Computed values

tungsten vacancy close to the a-Al2O3/ML-WSe2 interface, monolayer WSe2 side of interface 2, 3.2 Å in, site with 6 Se neighbours by HSE06+D3(BJ) (remark: one site in one model; the carrier is trapped on other atoms nearby; this method missed its lab check) -> Franck–Condon level for the 0 → -1 charge change, measured up from the VBM of monolayer WSe2 0.71 eV, energy gained by relaxing the defect in charge state -1 from the geometry of charge state 0 0.20 eV, Franck–Condon level for the -1 → 0 charge change, measured up from the VBM of monolayer WSe2 0.31 eV, energy gained by relaxing the defect in charge state 0 from the geometry of charge state -1 0.20 eV, configuration-coordinate difference ΔQ between the 0 and -1 charge states 3.0 amu^½ Å